First-principles data

Q: What does EAM (force field) give for Pt4CoNi (space group P4/nmm) (+4.5% shear strain between [110] and [001])?
A: The strain energy is 7.941 meV per atom and the shear stress σs is 4.157 GPa.